| Formula | Space group | System | Functional | Result |
|---|---|---|---|---|
| LuHOSe | P21/m | (100) surface, 10.1 Å film | DFT-r2SCAN | surface energy σ 0.54 J/m^2 |
| SrCa2YPd | P2/m, monoclinic | Au(Pd) defect, 1 in 6 | r²SCAN+SOC | density of electronic states g(E) within roughly 0.4 eV on either side of the Fermi level 0.884 states/eV per atom |
| ScPdAuCu | I-4m2, tetragonal | Ag(Pd) defect, 1 in 8 | DFT-r2SCAN | substitution energy E_sub 1.21 eV |
| U2PN2 | P-3m1 | (10-11) surface, 5.8 Å film | PBEsol+SOC | total magnetic moment per atom 0.44 μB/atom |